Calculated properties

crystal & symmetry & case & functional & remark & result & experiment \\
\hline
monoclinic MoW$_{2}$TaP$_{4}$ & Cm & biaxial ε$_{∥}$ = -0.8%, (001) plane & PBEsol & - & density of states within about 0.2 eV of the Fermi level 0.419 states/eV per atom; energy relative to the unstrained cell 3.064 meV/atom; mean in-plane stress, positive in tension -4.192 GPa & - \\
TaHfW2N4 & Pmm2 & Pmm2 order with 44% unlike pairs & r²SCAN & - & lattice constant a 2.935 Å; lattice constant b 5.757 Å; lattice constant c 5.063 Å; density 15.20 g/cm³; mean distance to the nearest neighbour 2.199 Å & - \\
HfW2Mo3N6 & P-3m1 & at 4 GPa & PBEsol & - & change in volume -1.074 % & - \\
tetragonal TaSbO$_{5}$ & I4mm & - & PBEsol & - & formation energy -1.9 eV per atom & - \\
monoclinic ordered Si$_{2}$Ge$_{0.5}$Sn$_{0.5}$C & Pm & biaxial ε$_{∥}$ = +3%, (100) plane & PBEsol & - & lattice constant a 5.921 Å; lattice constant b 3.415 Å; lattice constant c 6.604 Å; density 4.075 g/cm³; mean distance to the nearest neighbour 1.988 Å; shortest distance from Sn to its first shell of neighbours 2.227 Å & - \\
hexagonal SiC & P$\bar{6}$m2 & - & PBEsol & doubtful: it includes the strain energy of another functional's geometry & formation energy 1.0 eV per atom & SiC (phase not stated): formation enthalpy -65 kJ/mol, or -0.337 eV/atom (298 K) \\
monoclinic PbS$_{2}$O$_{5}$ & P2$_{1}$/c & - & PBEsol & - & mean distance from the S site to its 3 nearest neighbours 1.584 Å & - \\
tetragonal ordered Mn$_{3}$In$_{0.5}$Ga$_{0.5}$C & P4/mmm & biaxial ε$_{∥}$ = +1.5%, (001) plane & AM05 & - & magnetic moment 1.1 μB per atom & - \\
rhombohedral V$_{2}$Ti$_{3}$N$_{5}$ & R$\bar{3}$m & +1% [0001] uniaxial strain & r²SCAN & - & volume 9 Å³ per atom & - \\
monoclinic ordered IrSi$_{0.25}$Ge$_{0.75}$ & Cm & - & PBEsol & - & volume 16 Å³ per atom & - \\
orthorhombic Zr$_{2}$PbBaO$_{6}$ & Pmm2 & - & PBEsol & - & static dielectric constant 78 & - \\
monoclinic ordered CrHf$_{0.5}$Ti$_{0.5}$N$_{2}$ & P2/m & - & WC & - & computed band gap 0.0 eV & - \\